Simulation summary

IrPd2Al2 in Cmmm, #65
functional: r²SCAN
η_Q(Al): 0.43

ScPtGaSi in Amm2
functional: r²SCAN
η_Q(Si): 0.23